PET-OMat-S (machine-learned potential) predicts that AlMn4Tl (space group Cmmm, no. 65) has a bulk modulus of 165 GPa.